Computed values

Task: estimate the r²SCAN result for La2IrAl3 [R-3m, No. 166].
Answer: reflectance (450 nm) 53 %, reflectance (550 nm) 58 %, reflectance (633 nm) 61 % and reflectance (650 nm) 61 %

Task: estimate the r²SCAN result for SrAgZn11 [C2/m].
Answer: reflectance (450 nm) 74 %, reflectance (550 nm) 74 %, reflectance (633 nm) 73 % and reflectance (650 nm) 73 %

Q: What does r²SCAN give for Ba2Mg4Ge3Bi [P-4m2, No. 115]?
A: The reflectance (450 nm) is 52 %, the reflectance (550 nm) is 45 %, the reflectance (633 nm) is 42 % and the reflectance (650 nm) is 41 %.

Q: What does r²SCAN give for Au3In2Ga [C2/c, No. 15]?
A: The reflectance (450 nm) is 82 %, the reflectance (550 nm) is 83 %, the reflectance (633 nm) is 83 % and the reflectance (650 nm) is 83 %.

Task: estimate the r²SCAN result for Ta7Ru6B8 [P6/m].
Answer: reflectance (450 nm) 59 %, reflectance (550 nm) 57 %, reflectance (633 nm) 55 % and reflectance (650 nm) 56 %

Q: What does r²SCAN give for La4Ir2S [C2/m, No. 12]?
A: The reflectance (450 nm) is 38 %, the reflectance (550 nm) is 31 %, the reflectance (633 nm) is 30 % and the reflectance (650 nm) is 32 %.

Q: What does r²SCAN give for klockmannite CuSe [P63/mmc]?
A: The reflectance (450 nm) is 21 %, the reflectance (550 nm) is 34 %, the reflectance (633 nm) is 27 % and the reflectance (650 nm) is 25 %.

Task: estimate the r²SCAN result for Y3Rh2Ge4 [C2/m].
Answer: reflectance (450 nm) 46 %, reflectance (550 nm) 48 %, reflectance (633 nm) 48 % and reflectance (650 nm) 47 %

Task: estimate the r²SCAN result for Sc2IrGa [P4/mmm, No. 123].
Answer: reflectance (450 nm) 47 %, reflectance (550 nm) 53 %, reflectance (633 nm) 56 % and reflectance (650 nm) 57 %

Q: What does r²SCAN give for Mg2Pd9Sn [P4/mmm, No. 123]?
A: The reflectance (450 nm) is 62 %, the reflectance (550 nm) is 61 %, the reflectance (633 nm) is 63 % and the reflectance (650 nm) is 63 %.

Q: What does r²SCAN give for ScRhAl5 [P4/mmm, No. 123]?
A: The reflectance (450 nm) is 50 %, the reflectance (550 nm) is 53 %, the reflectance (633 nm) is 54 % and the reflectance (650 nm) is 54 %.

Q: What does r²SCAN give for Hf2NiSi2 [P4/mbm, No. 127]?
A: The reflectance (450 nm) is 45 %, the reflectance (550 nm) is 49 %, the reflectance (633 nm) is 56 % and the reflectance (650 nm) is 57 %.

Q: What does r²SCAN give for TaAuZn2 [P4mm, No. 99]?
A: The reflectance (450 nm) is 49 %, the reflectance (550 nm) is 55 %, the reflectance (633 nm) is 55 % and the reflectance (650 nm) is 54 %.

Q: What does r²SCAN give for Y2NiIr2 [C2/c, No. 15]?
A: The reflectance (450 nm) is 49 %, the reflectance (550 nm) is 53 %, the reflectance (633 nm) is 54 % and the reflectance (650 nm) is 55 %.

Q: What does r²SCAN give for Ca2Ag15In2 [R-3m, No. 166]?
A: The reflectance (450 nm) is 74 %, the reflectance (550 nm) is 84 %, the reflectance (633 nm) is 87 % and the reflectance (650 nm) is 87 %.

Task: estimate the r²SCAN result for Sc3Pd12In [P4/mmm].
Answer: reflectance (450 nm) 67 %, reflectance (550 nm) 59 %, reflectance (633 nm) 52 % and reflectance (650 nm) 52 %